SnSi₂Ge₃ (P3m1), Ge_Sn⁰, 24-atom supercell, referenced to the pure elements by r2SCAN → ΔEf -0.30 eV
Mg5ZnCdSe7 (Imm2), neutral Mg vacancy (site 3 of 5), 28-atom cell, from the pure elements by PET-MAD-S 1.6 (machine-learned potential) → ΔEf 4.34 eV
WMoS3Se (P3m1), neutral Se-on-Mo antisite, 24-atom cell, from the pure elements by LDA (remark: doubtful: it includes the strain energy of another functional's geometry) → ΔEf 5.84 eV
TiZrBa₂O₆ (Cm), Liᵢ⁰, 30-atom supercell, referenced to the pure elements by MACE-MPA-0 (machine-learned potential) → ΔEf 0.48 eV
SnSi4Ge5 (Cm), neutral Si vacancy (site 2 of 4), 30-atom cell, from the pure elements by rev-vdW-DF2 (remark: doubtful: it includes the strain energy of another functional's geometry) → ΔEf 2.00 eV
NbTiN₂ (P6̄m2), V_N⁰, 36-atom supercell, referenced to the pure elements by PBE → ΔEf 2.62 eV
Li₂SbNbO₆ (R3̄), V_Li⁰, 40-atom supercell, referenced to the pure elements by LDA (remark: doubtful: it includes the strain energy of another functional's geometry) → ΔEf 5.41 eV
ZrSeTe (P3m1), Hᵢ⁰, 27-atom supercell, referenced to the pure elements by r2SCAN+D3(BJ) → ΔEf 0.71 eV
Ga₂Cu₂SSe₃ (C2), V_S⁰, 32-atom supercell, referenced to the pure elements by PBE → ΔEf 2.50 eV
GaIn₃Te₂Se₂ (P3m1), Te_Se⁰ (site 1 of 2), 32-atom supercell, referenced to the pure elements by SevenNet-l3i5+D3(BJ) (machine-learned potential) → ΔEf 0.41 eV
ordered Ge₀.₆₂₅Si₀.₃₇₅ (Pmm2), V_Ge⁰ (next to 1 Ge and 3 Si), supercell of 32 atoms, under silicon-rich conditions by r2SCAN → ΔEf 3.89 eV
15R-SiC (R3m), neutral Si vacancy (site 2 of 5), 70-atom cell, Si-rich by WC (remark: doubtful: it includes the strain energy of another functional's geometry) → ΔEf 8.24 eV
C15 Al₂Y, V_Al⁰, supercell of 24 atoms, under aluminum-rich conditions by SCAN (remark: doubtful: it includes the strain energy of another functional's geometry) → ΔEf 2.26 eV
ordered Ge₀.₅Si₀.₅O₂ (Cmmm), V_O⁰ (next to 2 Ge and 1 Si), 24-atom supercell, referenced to the pure elements by vdW-DF-cx (remark: doubtful: it includes the strain energy of another functional's geometry) → ΔEf 4.51 eV
RuNiAgAl2 (I4mm), neutral Al-on-Ag antisite, 25-atom cell, from the pure elements by PET-OMat-S (machine-learned potential) → ΔEf -1.76 eV
Mg4CdZnAs4 (P1), neutral Zn-on-As antisite (next to 1 Cd and 6 Mg), 30-atom cell, from the pure elements by revPBE (remark: doubtful: it includes the strain energy of another functional's geometry) → ΔEf 2.58 eV
ordered Mg₀.₅Zn₀.₅O (C2/m), V_Zn⁰, 48-atom supercell, referenced to the pure elements by r2SCAN (remark: doubtful) → ΔEf 4.98 eV
RuLaSr₂O₆ (R3̄), V_O⁰, 30-atom supercell, referenced to the pure elements by MACE-MPA-0 (machine-learned potential) (remark: not the ground state) → ΔEf 3.26 eV
GaCCl (P-3m1), neutral H interstitial, 24-atom cell, from the pure elements by rev-vdW-DF2 → ΔEf 0.49 eV
GeSb₂Se₄, Ge_Sb⁰ (site 2 of 2) in a sheet, 28-atom supercell, referenced to the pure elements by LDA (remark: doubtful: it includes the strain energy of another functional's geometry) → ΔEf 0.08 eV
InAlNSb (R3m), neutral Al interstitial, 28-atom cell, from the pure elements by PBE → ΔEf 0.12 eV
A15 Cr₃Si, V_Cr⁰, supercell of 32 atoms, under silicon-rich conditions by PBEsol → ΔEf 2.08 eV
monoclinic ZrO₂ (P2₁/c), V_Zr⁰, supercell of 24 atoms, under zirconium-rich conditions by revTPSS (remark: doubtful: it includes the strain energy of another functional's geometry) → ΔEf 16.17 eV
spinel CdIn2O4 (Fd-3m), neutral In interstitial, 28-atom cell, from the pure elements by r2SCAN (remark: doubtful: it includes the strain energy of another functional's geometry) → ΔEf 3.18 eV